Computed values

Formula; Case; Method; Remark; Result
a-In-Ga-O (cation ratio In:Ga = 2:1); O atom (neighbours In at 2.09 Å (which has 6 O), In at 2.12 Å (6 O), In at 2.16 Å (6 O)), melt-quench model no. 3, without defects, 1 eV smearing, energy calibration from the experimental ZnO peak position; LAK with a full core hole on r2SCAN geometries; "such values missed their lab check; a learned potential made the glass"; "onset of the O K-edge absorption (where the cross-section reaches 0.25 Mb) 531.18 eV; centroid of the O K-edge absorption (over 528 to 548 eV) 538.29 eV; peak energy of the O K-edge absorption (1st of 2 peaks) 533.0 eV; peak energy of the O K-edge absorption (2nd of 2 peaks) 538.9 eV"
a-Ga-Zn-O (cation ratio Ga:Zn = 2:1); "O atom (neighbours Ga at 1.90 Å (which has 4 O), Zn at 1.98 Å (4 O), Zn at 2.05 Å (4 O), Zn at 2.10 Å (4 O); 1.75 Å from the defect) at an O vacancy (charge +2; the missing O was bonded to 2 Ga and 2 Zn; nearest metals Ga at 1.8 Å, Zn at 2.3 Å, Zn at 2.6 Å, Ga at 2.6 Å and Zn at 3.0 Å), broadening of 1 eV, energy axis shifted so the ZnO peak matches experiment"; r2SCAN with half a core hole; "such values missed their lab check; a learned potential made the glass; includes a lasting rearrangement of the glass"; "onset of the O K-edge absorption (where the cross-section reaches 0.25 Mb) 531.90 eV; centroid of the O K-edge absorption (over 528 to 548 eV) 538.85 eV; peak energy of the O K-edge absorption (1st of 3 peaks) 533.3 eV; peak energy of the O K-edge absorption (2nd of 3 peaks) 537.7 eV; peak energy of the O K-edge absorption (3rd of 3 peaks) 542.3 eV"
amorphous Ga-Zn oxide (Ga:Zn = 1:1); O atom (neighbours Ga at 1.81 Å (which has 4 O), Ga at 1.85 Å (4 O), Zn at 1.98 Å (5 O)), defect-free, quenched sample 1, 1 eV broadening, energy scale calibrated to ZnO's measured peak; r2SCAN with half a core hole; "such values missed their lab check; a learned potential made the glass"; "onset of the O K-edge absorption (where the cross-section reaches 0.25 Mb) 532.61 eV; centroid of the O K-edge absorption (over 528 to 548 eV) 539.13 eV; peak energy of the O K-edge absorption (1st of 3 peaks) 536.9 eV; peak energy of the O K-edge absorption (2nd of 3 peaks) 540.2 eV; peak energy of the O K-edge absorption (3rd of 3 peaks) 545.4 eV"
amorphous InGaZnO₄ with a low mass density of 5.24 g cm⁻³; O atom (neighbours Ga at 1.80 Å (which has 4 O), In at 2.06 Å (5 O), Zn at 2.19 Å (5 O)), melt-quench model no. 5, without defects, 1 eV smearing, energy calibration from the experimental ZnO peak position; LAK with a full core hole on r2SCAN geometries; "such values missed their lab check; a learned potential made the glass"; "onset of the O K-edge absorption (where the cross-section reaches 0.25 Mb) 531.38 eV; centroid of the O K-edge absorption (over 528 to 548 eV) 538.43 eV; peak energy of the O K-edge absorption (1st of 3 peaks) 533.6 eV; peak energy of the O K-edge absorption (2nd of 3 peaks) 537.2 eV; peak energy of the O K-edge absorption (3rd of 3 peaks) 543.6 eV"
a-In-Zn-O (cation ratio In:Zn = 1:5); O atom (neighbours Zn at 1.96 Å (which has 4 O), Zn at 2.00 Å (4 O), Zn at 2.12 Å (4 O), In at 2.24 Å (6 O)), melt-quench model no. 6, without defects, 1 eV smearing, energy calibration from the experimental ZnO peak position; r2SCAN with a full core hole; "such values missed their lab check; a learned potential made the glass"; "onset of the O K-edge absorption (where the cross-section reaches 0.25 Mb) 531.43 eV; centroid of the O K-edge absorption (over 528 to 548 eV) 538.38 eV; peak energy of the O K-edge absorption (1st of 2 peaks) 533.4 eV; peak energy of the O K-edge absorption (2nd of 2 peaks) 538.9 eV"
a-InGaZnO (In:Ga:Zn = 4:2:3); O atom (neighbours Ga at 1.87 Å (which has 4 O), Zn at 2.07 Å (5 O), In at 2.12 Å (6 O), In at 2.30 Å (6 O)), melt-quench model no. 6, without defects, 1 eV smearing, energy calibration from the experimental ZnO peak position; LAK with a full core hole on r2SCAN geometries; "such values missed their lab check; a learned potential made the glass"; "onset of the O K-edge absorption (where the cross-section reaches 0.25 Mb) 532.26 eV; centroid of the O K-edge absorption (over 528 to 548 eV) 538.48 eV; peak energy of the O K-edge absorption (1st of 4 peaks) 534.3 eV; peak energy of the O K-edge absorption (2nd of 4 peaks) 536.0 eV; peak energy of the O K-edge absorption (3rd of 4 peaks) 537.7 eV; peak energy of the O K-edge absorption (4th of 4 peaks) 545.2 eV"
a-InGaZnO (In:Ga:Zn = 2:3:1); O atom (neighbours Ga at 1.86 Å (which has 4 O), In at 2.08 Å (5 O), In at 2.09 Å (6 O)), melt-quench model no. 5, without defects, 1 eV smearing, energy calibration from the experimental ZnO peak position; LAK with a full core hole on r2SCAN geometries; "such values missed their lab check; a learned potential made the glass"; "onset of the O K-edge absorption (where the cross-section reaches 0.25 Mb) 531.73 eV; centroid of the O K-edge absorption (over 528 to 548 eV) 538.56 eV; peak energy of the O K-edge absorption (1st of 3 peaks) 533.8 eV; peak energy of the O K-edge absorption (2nd of 3 peaks) 539.7 eV; peak energy of the O K-edge absorption (3rd of 3 peaks) 544.9 eV"
a-InGaZnO (In:Ga:Zn = 1:2:1); "O atom (of a hydroxyl; neighbours Ga at 1.93 Å (which has 5 O), Ga at 1.94 Å (4 O); H at 0.970 Å; 0.97 Å from the defect) at interstitial H (charge +1; as a hydroxyl; nearest metals Ga at 2.5 Å, Ga at 2.5 Å, Zn at 2.9 Å, In at 3.0 Å and In at 3.9 Å), broadening of 1 eV, energy axis shifted so the ZnO peak matches experiment"; r2SCAN with a full core hole; "such values missed their lab check; a learned potential made the glass"; "onset of the O K-edge absorption (where the cross-section reaches 0.25 Mb) 534.10 eV; centroid of the O K-edge absorption (over 528 to 548 eV) 539.32 eV; peak energy of the O K-edge absorption (1st of 2 peaks) 536.2 eV; peak energy of the O K-edge absorption (2nd of 2 peaks) 538.9 eV"
a-InGaZnO (In:Ga:Zn = 3:1:1); "O atom (neighbours In at 2.04 Å (which has 4 O), In at 2.12 Å (5 O), In at 2.15 Å (5 O); 2.58 Å from the defect) at an O vacancy (charge +2; the missing O was bonded to 3 In; nearest metals In at 2.4 Å, In at 2.5 Å, In at 3.0 Å, Zn at 3.1 Å and In at 3.2 Å), broadening of 1 eV, energy axis shifted so the ZnO peak matches experiment"; r2SCAN with a full core hole; "such values missed their lab check; a learned potential made the glass"; "onset of the O K-edge absorption (where the cross-section reaches 0.25 Mb) 531.26 eV; centroid of the O K-edge absorption (over 528 to 548 eV) 538.31 eV; peak energy of the O K-edge absorption (1st of 2 peaks) 532.5 eV; peak energy of the O K-edge absorption (2nd of 2 peaks) 536.9 eV"
amorphous In-Ga oxide (In:Ga = 1:5); "O atom (of a hydroxyl; neighbours Ga at 1.88 Å (which has 4 O), Ga at 1.89 Å (5 O); H at 1.043 Å; 1.04 Å from the defect) at interstitial H (charge +1; as a hydroxyl; nearest metals Ga at 2.3 Å, Ga at 2.6 Å, Ga at 2.8 Å, Ga at 2.8 Å and Ga at 2.8 Å), 1 eV broadening, energy scale calibrated to ZnO's measured peak"; LAK with a full core hole on r2SCAN geometries; "such values missed their lab check; a learned potential made the glass"; "onset of the O K-edge absorption (where the cross-section reaches 0.25 Mb) 534.08 eV; centroid of the O K-edge absorption (over 528 to 548 eV) 539.93 eV; peak energy of the O K-edge absorption (1st of 2 peaks) 536.0 eV; peak energy of the O K-edge absorption (2nd of 2 peaks) 540.9 eV"
Ga₂O₃ with an amorphous structure; "O atom (of a hydroxyl; neighbours Ga at 1.88 Å (which has 4 O), Ga at 1.96 Å (6 O); H at 0.978 Å; 0.98 Å from the defect) at interstitial H (charge +1; as a hydroxyl; nearest metals Ga at 2.4 Å, Ga at 2.5 Å, Ga at 2.5 Å, Ga at 2.6 Å and Ga at 3.0 Å), broadening of 1 eV, energy axis shifted so the ZnO peak matches experiment"; LAK with a full core hole on r2SCAN geometries; "such values missed their lab check; a learned potential made the glass"; "onset of the O K-edge absorption (where the cross-section reaches 0.25 Mb) 534.47 eV; centroid of the O K-edge absorption (over 528 to 548 eV) 539.86 eV; peak energy of the O K-edge absorption (1st of 2 peaks) 536.7 eV; peak energy of the O K-edge absorption (2nd of 2 peaks) 540.8 eV"
amorphous In-Ga-Zn oxide (In:Ga:Zn = 3:2:1); O atom (neighbours Ga at 1.93 Å (which has 4 O), Ga at 2.00 Å (5 O), In at 2.17 Å (5 O), In at 2.46 Å (5 O)), defect-free, quenched sample 8, 1 eV broadening, energy scale calibrated to ZnO's measured peak; r2SCAN with half a core hole; "such values missed their lab check; a learned potential made the glass"; "onset of the O K-edge absorption (where the cross-section reaches 0.25 Mb) 532.43 eV; centroid of the O K-edge absorption (over 528 to 548 eV) 538.46 eV; peak energy of the O K-edge absorption (1st of 3 peaks) 534.7 eV; peak energy of the O K-edge absorption (2nd of 3 peaks) 537.6 eV; peak energy of the O K-edge absorption (3rd of 3 peaks) 546.4 eV"
amorphous Ga-Zn oxide (Ga:Zn = 5:1); O atom (neighbours Ga at 1.85 Å (which has 4 O), Ga at 1.86 Å (5 O), Ga at 1.92 Å (5 O)), defect-free, quenched sample 5, 1 eV broadening, energy scale calibrated to ZnO's measured peak; r2SCAN with half a core hole; "such values missed their lab check; a learned potential made the glass"; "onset of the O K-edge absorption (where the cross-section reaches 0.25 Mb) 532.81 eV; centroid of the O K-edge absorption (over 528 to 548 eV) 539.87 eV; peak energy of the O K-edge absorption (1st of 3 peaks) 535.4 eV; peak energy of the O K-edge absorption (2nd of 3 peaks) 539.0 eV; peak energy of the O K-edge absorption (3rd of 3 peaks) 542.4 eV"
amorphous In-Ga-Zn oxide (In:Ga:Zn = 1:3:2); O atom (neighbours Ga at 1.81 Å (which has 4 O), Zn at 1.95 Å (4 O), In at 2.11 Å (5 O)), defect-free, quenched sample 7, 1 eV broadening, energy scale calibrated to ZnO's measured peak; r2SCAN with half a core hole; "such values missed their lab check; a learned potential made the glass"; "onset of the O K-edge absorption (where the cross-section reaches 0.25 Mb) 531.98 eV; centroid of the O K-edge absorption (over 528 to 548 eV) 538.89 eV; peak energy of the O K-edge absorption (1st of 3 peaks) 533.8 eV; peak energy of the O K-edge absorption (2nd of 3 peaks) 538.3 eV; peak energy of the O K-edge absorption (3rd of 3 peaks) 541.8 eV"
a-Ga-Zn-O (cation ratio Ga:Zn = 1:5); "O atom (of a hydroxyl; neighbours Ga at 1.93 Å (which has 4 O), Zn at 2.07 Å (4 O), Zn at 2.31 Å (5 O); H at 0.969 Å; 0.97 Å from the defect) at interstitial H (charge +1; as a hydroxyl; nearest metals Ga at 2.5 Å, Zn at 2.6 Å, Zn at 2.9 Å, Zn at 2.9 Å and Zn at 3.0 Å), broadening of 1 eV, energy axis shifted so the ZnO peak matches experiment"; LAK with a full core hole on r2SCAN geometries; "such values missed their lab check; a learned potential made the glass"; "onset of the O K-edge absorption (where the cross-section reaches 0.25 Mb) 533.44 eV; centroid of the O K-edge absorption (over 528 to 548 eV) 539.35 eV; peak energy of the O K-edge absorption (1st of 3 peaks) 535.8 eV; peak energy of the O K-edge absorption (2nd of 3 peaks) 541.4 eV; peak energy of the O K-edge absorption (3rd of 3 peaks) 545.9 eV"
a-InGaZnO (In:Ga:Zn = 2:1:2); O atom (neighbours Ga at 1.87 Å (which has 4 O), Zn at 2.04 Å (4 O), In at 2.14 Å (5 O), In at 2.38 Å (6 O)), melt-quench model no. 5, without defects, 1 eV smearing, energy calibration from the experimental ZnO peak position; LAK with a full core hole on r2SCAN geometries; "such values missed their lab check; a learned potential made the glass"; "onset of the O K-edge absorption (where the cross-section reaches 0.25 Mb) 532.52 eV; centroid of the O K-edge absorption (over 528 to 548 eV) 538.36 eV; peak energy of the O K-edge absorption (the only peak) 534.8 eV"
a-In-Zn-O (cation ratio In:Zn = 1:2); "O atom (neighbours Zn at 1.96 Å (which has 4 O), Zn at 1.98 Å (4 O), In at 2.14 Å (5 O), In at 2.46 Å (5 O); 3.73 Å from the defect) at an O vacancy (charge +2; the missing O was bonded to 5 Zn; nearest metals Zn at 2.0 Å, Zn at 2.1 Å, Zn at 2.1 Å, Zn at 2.5 Å and Zn at 2.5 Å), broadening of 1 eV, energy axis shifted so the ZnO peak matches experiment"; r2SCAN with half a core hole; "such values missed their lab check; a learned potential made the glass; includes a lasting rearrangement of the glass"; "onset of the O K-edge absorption (where the cross-section reaches 0.25 Mb) 531.23 eV; centroid of the O K-edge absorption (over 528 to 548 eV) 538.26 eV; peak energy of the O K-edge absorption (1st of 2 peaks) 533.4 eV; peak energy of the O K-edge absorption (2nd of 2 peaks) 537.9 eV"
amorphous In-Zn oxide (In:Zn = 2:1); random O atom, defect-free; r2SCAN with a full core hole; "such values missed their lab check; a learned potential made the glass"; "onset of the O K-edge absorption (where the cross-section reaches 0.25 Mb, with 1 eV broadening, calibrated to ZnO's measured peak, mean over 64 sites) 531.56 eV; onset of the O K-edge absorption (where the cross-section reaches 0.25 Mb, with 1 eV broadening, calibrated to ZnO's measured peak, lowest of 64 sites) 530.81 eV; onset of the O K-edge absorption (where the cross-section reaches 0.25 Mb, with 1 eV broadening, calibrated to ZnO's measured peak, highest of 64 sites) 532.76 eV; scatter (1σ) of the onset of the O K-edge absorption (over 64 sites) 0.33 eV; onset of the O K-edge absorption (where the cross-section reaches 0.25 Mb, with 1 eV broadening, calibrated to ZnO's measured peak, mean over the 4 sites where it's bonded to 2 In and 1 Zn) 531.10 eV; onset of the O K-edge absorption (where the cross-section reaches 0.25 Mb, with 1 eV broadening, calibrated to ZnO's measured peak, mean over the 9 sites where it's bonded to 2 In and 2 Zn) 531.64 eV"
a-InGaZnO (In:Ga:Zn = 1:4:1); hydroxyl's O at interstitial H (charge +1); r2SCAN with a full core hole; "such values missed their lab check; a learned potential made the glass; some sites include a lasting rearrangement of the glass"; "onset of the O K-edge absorption (where the cross-section reaches 0.25 Mb, with 1 eV broadening, calibrated to ZnO's measured peak, mean over 32 sites) 533.79 eV; onset of the O K-edge absorption (where the cross-section reaches 0.25 Mb, with 1 eV broadening, calibrated to ZnO's measured peak, lowest of 32 sites) 532.87 eV; onset of the O K-edge absorption (where the cross-section reaches 0.25 Mb, with 1 eV broadening, calibrated to ZnO's measured peak, highest of 32 sites) 534.38 eV; scatter (1σ) of the onset of the O K-edge absorption (over 32 sites) 0.31 eV; onset of the O K-edge absorption (where the cross-section reaches 0.25 Mb, with 1 eV broadening, calibrated to ZnO's measured peak, mean over the 7 sites where it's bonded to 2 Ga) 533.97 eV; onset of the O K-edge absorption (where the cross-section reaches 0.25 Mb, with 1 eV broadening, calibrated to ZnO's measured peak, mean over the 6 sites where it's bonded to 1 Ga and 1 Zn) 533.90 eV"
amorphous In-Ga oxide (In:Ga = 1:2); mean spectrum of 8 random O atoms, defect-free, quenched sample 3, 1 eV broadening, energy scale calibrated to ZnO's measured peak; r2SCAN with half a core hole; "such values missed their lab check; a learned potential made the glass"; "onset of the O K-edge absorption (where the cross-section reaches 0.25 Mb) 531.86 eV; centroid of the O K-edge absorption (over 528 to 548 eV) 538.96 eV; peak energy of the O K-edge absorption (the only peak) 537.7 eV"
a-InGaZnO (In:Ga:Zn = 2:1:1); O atom (neighbours Ga at 1.90 Å (which has 5 O), In at 2.05 Å (6 O), In at 2.07 Å (6 O)), melt-quench model no. 8, without defects, 1 eV smearing, energy calibration from the experimental ZnO peak position; r2SCAN with half a core hole; "such values missed their lab check; a learned potential made the glass"; "onset of the O K-edge absorption (where the cross-section reaches 0.25 Mb) 531.89 eV; centroid of the O K-edge absorption (over 528 to 548 eV) 539.02 eV; peak energy of the O K-edge absorption (1st of 2 peaks) 533.8 eV; peak energy of the O K-edge absorption (2nd of 2 peaks) 539.1 eV"
a-In-Ga-O (cation ratio In:Ga = 1:1); O atom (neighbours Ga at 1.88 Å (which has 4 O), In at 2.05 Å (4 O), In at 2.13 Å (5 O)), melt-quench model no. 7, without defects, 1 eV smearing, energy calibration from the experimental ZnO peak position; LAK with a full core hole on r2SCAN geometries; "such values missed their lab check; a learned potential made the glass"; "onset of the O K-edge absorption (where the cross-section reaches 0.25 Mb) 531.81 eV; centroid of the O K-edge absorption (over 528 to 548 eV) 538.26 eV; peak energy of the O K-edge absorption (1st of 2 peaks) 533.5 eV; peak energy of the O K-edge absorption (2nd of 2 peaks) 538.3 eV"
amorphous In-Zn oxide (In:Zn = 5:1); "O atom (neighbours In at 2.05 Å (which has 4 O), In at 2.15 Å (5 O), In at 2.25 Å (5 O), In at 2.38 Å (6 O); 2.63 Å from the defect) at an O vacancy (charge +2; the missing O was bonded to 2 In and 2 Zn; nearest metals Zn at 2.3 Å, In at 2.4 Å, In at 2.4 Å, Zn at 2.7 Å and In at 3.8 Å), 1 eV broadening, energy scale calibrated to ZnO's measured peak"; r2SCAN with half a core hole; "such values missed their lab check; a learned potential made the glass"; "onset of the O K-edge absorption (where the cross-section reaches 0.25 Mb) 530.93 eV; centroid of the O K-edge absorption (over 528 to 548 eV) 538.23 eV; peak energy of the O K-edge absorption (1st of 3 peaks) 533.2 eV; peak energy of the O K-edge absorption (2nd of 3 peaks) 537.9 eV; peak energy of the O K-edge absorption (3rd of 3 peaks) 541.5 eV"
a-Ga-Zn-O (cation ratio Ga:Zn = 1:2); "O atom (neighbours Ga at 1.78 Å (which has 3 O), Zn at 1.94 Å (4 O), Zn at 2.05 Å (4 O); 2.56 Å from the defect) at an O vacancy (charge +2; the missing O was bonded to 1 Ga and 2 Zn; nearest metals Zn at 2.1 Å, Zn at 2.1 Å, Ga at 2.5 Å, Zn at 2.9 Å and Zn at 3.3 Å), broadening of 1 eV, energy axis shifted so the ZnO peak matches experiment"; LAK with a full core hole on r2SCAN geometries; "such values missed their lab check; a learned potential made the glass; includes a lasting rearrangement of the glass"; "onset of the O K-edge absorption (where the cross-section reaches 0.25 Mb) 531.31 eV; centroid of the O K-edge absorption (over 528 to 548 eV) 538.38 eV; peak energy of the O K-edge absorption (1st of 3 peaks) 532.8 eV; peak energy of the O K-edge absorption (2nd of 3 peaks) 534.9 eV; peak energy of the O K-edge absorption (3rd of 3 peaks) 540.1 eV"